Calculated properties

At the HSE06+D3 level, Al4 Fe2 Te12 Zn3 [I-42m] shows a calculated least direct gap of 1.29 eV, a calculated band gap with spin-orbit coupling of 1.14 eV, a density of 5.40 g/cm³ and an energy above competing phases of 75 meV/atom. According to r2SCAN+rVV10, Ag1 Sb1 Te1 [P-3m1] has a volume of 27.9 Å³/atom.